Compound, Space group, Case, Method, Remark, Result
isolated neutral Mn–Sb atom pair, -, "state: lowest found, energy reference: free atoms", scalar-relativistic CCSD(T), not checked against measurements, interaction energy (0.8 Å apart) 391.8 eV; interaction energy (0.9 Å apart) 254.9 eV; interaction energy (1 Å apart) 168.1 eV; interaction energy (1.1 Å apart) 110.5 eV; interaction energy (1.2 Å apart) 72.29 eV; interaction energy (1.3 Å apart) 47.97 eV
gas-phase reaction [Ge(OEt)2]2 → 2 Ge(OEt)2, -, -, a collision-limit estimate on r2SCAN-D4//PBE0-D3(BJ), not checked against measurements, log10 of an upper bound on the high-pressure rate constant in s⁻¹ (200 °C) 8.3; log10 of an upper bound on the high-pressure rate constant in s⁻¹ (300 °C) 10.3; log10 of an upper bound on the high-pressure rate constant in s⁻¹ (400 °C) 11.7
reaction in which water breaks the Si-Cl bond of aqueous SiCl3-Cl, -, "model with 3 extra explicit waters, reacting associatively in pure water", ωB97M-V/SMD//B3LYP-D4, this method missed its lab check, "Gibbs energy of the reactant complex relative to the separated reactants (25 °C) 26.9 kJ/mol; Gibbs energy of the first transition state relative to the separated reactants (Si-O forms, 25 °C) 46.2 kJ/mol; Gibbs energy of the first intermediate relative to the separated reactants (adduct, 25 °C) 18.0 kJ/mol; Gibbs energy of the second transition state relative to the separated reactants (H transfer, 25 °C) 22.6 kJ/mol; Gibbs energy of the second intermediate relative to the separated reactants (adduct, 25 °C) 3.4 kJ/mol; Gibbs energy of the third transition state relative to the separated reactants (Si-Cl breaks, 25 °C) 6.7 kJ/mol"
amorphous 4:1:1 indium-gallium-zinc oxide, -, "O atom (bonded to 3 In and 1 Ga; 3.51 Å from the defect) at interstitial H (charge +1; as a hydroxyl; nearest metals In at 2.6 Å, Zn at 2.6 Å, In at 2.7 Å, In at 2.8 Å and Ga at 3.2 Å)", r²SCAN, "not checked against measurements; a learned potential made the glass; without the cell's charged background, about 0.2 eV higher per unit of positive charge; with the core hole its sign may differ", initial-state O 1s binding-energy shift (relative to its element's mean in the defect-free film) 0.23 eV; initial-state O 1s binding-energy shift (relative to the same atom without the defect) 0.18 eV
solid C2H8ClNOSi (SMILES C[N+]1(C)O[SiH2-]1Cl), -, 2 formula units per primitive cell of the P-1 molecular crystal, r2SCAN+rVV10//rev-vdW-DF2, the same calculation in rev-vdW-DF2 missed its lab check on differences between like compounds; melting and decomposition are ignored; the molecule's bonding changes as it leaves the crystal, log10 of the vapor pressure in Pa (-50 °C) -0.3; log10 of the vapor pressure in Pa (0 °C) 2.5; log10 of the vapor pressure in Pa (25 °C) 3.6; log10 of the vapor pressure in Pa (50 °C) 4.4; sublimation temperature at a vapor pressure of 1 Torr 265 K
a single N adatom on Ti(0001), -, -, r2SCAN+rVV10, not checked against measurements, adsorption energy from the free atom (negative if bound) -7.802 eV
monoclinic Al7N8Sc, Cm, "carbon atom occupying an aluminum lattice site, alloy with ordered site occupancy, 2a crystallographic site with 4 adjacent nitrogen atoms, 1.91 Å away on average", HSE06, the host's gap may be too narrow; this method missed its lab check, transition level above valence band (+1/-1) 3.38 eV; transition level below conduction band (+1/-1) 2.00 eV
bare W(110), -, "reaction Mo(NtBu)2(NMe2)2 → Mo(NtBu)(NMe2)2* + NtBu* (Mo(NtBu)2(NMe2)2 = bis(tert-butylimido)bis(dimethylamido)molybdenum) at a full inhibitor layer of ethanol (bound by EtOH → C2H5O* + ½ H2; 6.7 per nm²), less one molecule per cell,, 1.48 nm² cell, gas at 10 Pa", transition-state theory on rev-vdW-DF2//r2SCAN+rVV10, "not checked against measurements; from a constrained structure, not a true saddle; its electronic state is in doubt; the final products' energy is unknown; the reference layer relaxed to a lower form; with estimated vibrations", "log10 of the net rate per site in s⁻¹, ignoring competing reactions (150 °C) -71.3; log10 of the net rate per site in s⁻¹, ignoring competing reactions (250 °C) -58.9; log10 of the net rate per site in s⁻¹, ignoring competing reactions (350 °C) -50.5"